Calculations on an N atom (bonded to H, C and Si; accepting an H bond from O, donating an H bond to O) of intact adsorbed SiH2(NHtBu)2 on dried amorphous SiO2, with strained, exposed Si and 1.4 free OH per nm² (coverage 0.69 per nm²) with r2SCAN+rVV10 (remark: one small patch, and a learned potential made the glass; the surface is metastable, as it has a lower form) yield a nitrogen–hydrogen bond length of 1.02 Å, a nitrogen–carbon bond length of 1.49 Å, a nitrogen–silicon bond length of 1.72 Å, a length of the hydrogen bond accepted from oxygen, measured between H and the acceptor of 1.90 Å, a d(H···O) of the donated H-bond of 2.26 Å and a vertical position with respect to the top non-H surface atom prior to adsorption of 1.2 Å.